Computed values

Calculations on Zn at the (10-13)[1-210] symmetric tilt grain boundary in hcp Ru (substituting for Ru, 4.5 solute atoms per nm²) with LAK + Landauer transport (remark: the same calculation in r2SCAN missed its lab check on pure metals' clean boundaries; may not be converged) yield a specific resistance added to the clean boundary's of 0.247 fΩ m², a specific resistance of 0.566 fΩ m², a mean electron reflection probability of 50.0 % and a Landauer conductance per area of 0.8840 ×10¹⁵ S/m². Calculations on C at the Σ3 (111)[1-10] symmetric tilt grain boundary in bcc Mo (interstitial, 2.91 solute atoms per nm²) with PBEsol + Landauer transport (remark: the same calculation in r2SCAN missed its lab check on pure metals' clean boundaries; may not be converged) yield a specific resistance added to the clean boundary's of 0.054 fΩ m², a specific resistance of 0.827 fΩ m², a mean electron reflection probability of 50.9 % and a Landauer conductance per area of 0.6153 ×10¹⁵ S/m². With LAK + Landauer transport, we obtain for Ag at the Σ5 (310)[001] symmetric tilt grain boundary in fcc Cu (substituting for Cu, 2.47 solute atoms per nm²) (remark: the same calculation in r2SCAN missed its lab check on pure metals' clean boundaries) a specific resistance added to the clean boundary's of 0.018 fΩ m², a specific resistance of 0.175 fΩ m², a mean electron reflection probability of 16.7 % and a Landauer conductance per area of 0.9508 ×10¹⁵ S/m². With PBEsol + Landauer transport, we obtain for the Σ75 (3 -4 0)/(2 -11 10) asymmetric GB (52.2°) of CsCl-type RuAl with Ru occupying Al sites (lowest-energy configuration found, 1.5 antisites/nm²) (remark: the same calculation in r2SCAN missed its lab check on pure metals' clean boundaries; includes any change in the boundary's own structure; without spin, though a magnetic state lies lower) a specific resistance added to the clean boundary's of 0.021 fΩ m². With r²SCAN + Landauer transport, we obtain for Si at the Σ7(321)[-111] symmetric tilt GB in fcc Rh (Rh-site substitution, solute areal density 1.23 nm⁻²) (remark: this method missed its lab check on pure metals' clean boundaries; may not be converged) a specific resistance added to the clean boundary's of -0.012 fΩ m², a specific resistance of 0.492 fΩ m², a mean electron reflection probability of 53.2 % and a Landauer conductance per area of 1.082 ×10¹⁵ S/m². With r²SCAN + Landauer transport, we obtain for interstitial B at the Σ9 (221)[1-10] symmetric tilt grain boundary in CsCl-type NiAl (4.06 solute atoms per nm²) (remark: this method missed its lab check on pure metals' clean boundaries; a lower structure may exist; the solute changed the boundary's structure; may not be converged) a specific resistance added to the clean boundary's of 0.33 fΩ m², a specific resistance of 1.45 fΩ m², a mean electron reflection probability of 60.6 % and a Landauer conductance per area of 0.4178 ×10¹⁵ S/m². Calculations on O at the asymmetric 61.9° grain boundary (1 -5 5)/(-7 -1 1) (Σ17) in fluorite CoSi2 (lowest arrangement found, 3.96 solute atoms per nm²) with r²SCAN + Landauer transport (remark: this method missed its lab check on pure metals' clean boundaries; the solute changed the boundary's structure; a lower structure may exist; without spin, though a magnetic state lies lower; may not be converged) yield a specific resistance added to the clean boundary's of -0.25 fΩ m², a specific resistance of 2.72 fΩ m², a mean electron reflection probability (incident from the (1 -5 5) grain) of 68.6 %, a mean electron reflection probability (incident from the (-7 -1 1) grain) of 68.2 % and a Landauer conductance per area of 0.2516 ×10¹⁵ S/m². With LAK + Landauer transport, we obtain for W at the Σ11 (113)[1-10] symmetric tilt grain boundary in fcc Ir (substituting for Ir, 2.72 solute atoms per nm²) (remark: the same calculation in r2SCAN missed its lab check on pure metals' clean boundaries; may not be converged) a specific resistance added to the clean boundary's of 0.141 fΩ m², a specific resistance of 0.440 fΩ m², a mean electron reflection probability of 46.9 % and a Landauer conductance per area of 1.065 ×10¹⁵ S/m². Calculations on Si substituting for Ti at the asymmetric 82° grain boundary (-1 3 -2)/(-1 0 1) in C54 TiSi2 (lowest arrangement found, 4.97 antisite atoms per nm², with a the shortest axis and c the longest) with LAK + Landauer transport (remark: the same calculation in r2SCAN missed its lab check on pure metals' clean boundaries; includes any change in the boundary's own structure) yield a specific resistance added to the clean boundary's of 0.54 fΩ m². With LAK + Landauer transport, we obtain for the Σ75 (3 -4 0)/(2 -11 10) asymmetric GB (52.2°) of CsCl-type RhAl with Al occupying Rh sites (lowest-energy configuration found, 1.5 antisites/nm²) (remark: the same calculation in r2SCAN missed its lab check on pure metals' clean boundaries; includes any change in the boundary's own structure; a lower structure may exist) a specific resistance added to the clean boundary's of -1.57 fΩ m². With LAK + Landauer transport, we obtain for P solute at the bcc W Σ7 (321)[-111] STGB (solute in interstitial positions, 2.66 per nm² of boundary area) (remark: the same calculation in r2SCAN missed its lab check on pure metals' clean boundaries; may not be converged) a specific resistance added to the clean boundary's of 0.81 fΩ m², a specific resistance of 2.19 fΩ m², a mean electron reflection probability of 61.3 % and a Landauer conductance per area of 0.2803 ×10¹⁵ S/m². With r²SCAN + Landauer transport, we obtain for chlorine substituted for silicon at the (111) twin boundary in MnP-structured NiSi (0.88 solute atoms/nm²) (remark: this method missed its lab check on pure metals' clean boundaries; may not be converged) a specific resistance added to the clean boundary's of 0.17 fΩ m², a specific resistance of 1.72 fΩ m², a mean electron reflection probability of 51.4 % and a Landauer conductance per area of 0.2977 ×10¹⁵ S/m². Calculations on Ni substituting for Mo at the (112)[1-10] symmetric tilt grain boundary in C11b MoSi2 (1.22 solute atoms per nm²) with r²SCAN + Landauer transport (remark: this method missed its lab check on pure metals' clean boundaries; the functionals differ widely on the added resistance; may not be converged; sensitive to the cell, as the crystal has few channels) yield a specific resistance added to the clean boundary's of 2.6 fΩ m², a specific resistance of 17.4 fΩ m², a mean electron reflection probability of 69.4 % and a Landauer conductance per area of 0.03978 ×10¹⁵ S/m². Calculations on Si at the Σ5 (310)[001] symmetric tilt grain boundary in fcc Al (substituting for Al, 0.99 solute atoms per nm²) with LAK + Landauer transport (remark: the same calculation in r2SCAN missed its lab check on pure metals' clean boundaries; may not be converged) yield a specific resistance added to the clean boundary's of 0.006 fΩ m², a specific resistance of 0.356 fΩ m², a mean electron reflection probability of 33.4 % and a Landauer conductance per area of 0.9378 ×10¹⁵ S/m². Calculations on silver on the Sc sublattice at the Σ5 (210)[001] symmetric tilt grain boundary in L1₂-ordered Al3Sc (0.89 solute atoms/nm²) with LAK + Landauer transport (remark: the same calculation in r2SCAN missed its lab check on pure metals' clean boundaries; may not be converged) yield a specific resistance added to the clean boundary's of 0.21 fΩ m², a specific resistance of 1.77 fΩ m², a mean electron reflection probability of 50.5 % and a Landauer conductance per area of 0.2845 ×10¹⁵ S/m². Calculations on interstitial B at the (211) twin boundary in θ-CuAl2 (2.71 solute atoms/nm²) with r²SCAN + Landauer transport (remark: this method missed its lab check on pure metals' clean boundaries; may include another fault beside the boundary; the solute changed the boundary's structure; may not be converged) yield a specific resistance added to the clean boundary's of 0.194 fΩ m², a specific resistance of 1.11 fΩ m², a mean electron reflection probability of 51.3 % and a Landauer conductance per area of 0.4631 ×10¹⁵ S/m².